Calculated properties

cleavage of the SiH(OH)–H bond in gas-phase SiH2(OH)
functional: CCSD(T)//ωB97X-D3(BJ)
remark: not checked against measurements
bond strength (BDE, 0 K): 2.34 eV